Computed values

Calculations on a Ga atom (bonded to 4 O; to 5 O without the defect; 2.90 Å from the defect) at interstitial H (charge -1; as H on metal; nearest metals In at 1.7 Å, Ga at 2.3 Å, Ga at 2.7 Å, Ga at 2.9 Å and Ga at 3.0 Å) in amorphous In-Ga mixed oxide with a molar In-to-Ga ratio of 1:5 with LAK on r2SCAN geometries (remark: such values missed their lab check; a learned potential made the glass; usually not the lowest form at this charge; includes a lasting rearrangement of the glass) yield a ⁷¹Ga QCC (C_Q) of -16.4 MHz.